Computed values

harmonic transition-state theory on optB88-vdW//rev-vdW-DF2 gives the dmpd (2,4-dimethylpentadienyl) H-loss step Ru(dmpd)2* → Ru(CH3C(CH2)CHC(CH2)CH2)(dmpd)* + H* on Ru(10-15) precovered with 5.9 CO per nm² (1.69 nm² cell, dmpd: 2,4-dimethylpentadienyl) (remark: the same calculation in rev-vdW-DF2 missed its lab check on clean surfaces' barriers; any barrier to entering the layer is left out; may be too fast, as any rise to the separated fragments isn't counted) a log10 of the probability of reaction per impinging gas molecule at 300 °C, provided the layer does not block it of 0.0.
harmonic transition-state theory on rev-vdW-DF2 gives the decomposition of surface-bound MoOCl4 to surface-bound MoOCl3 and Cl on Mo(321) with 5.4 coadsorbed Si atoms per nm² (1.11 nm² cell) (remark: this method missed its lab check on clean surfaces' barriers; may be too fast, as any rise to the separated fragments isn't counted; further bonds break past the saddle) a log10 of the reactive sticking coefficient at 300 °C of 0.0.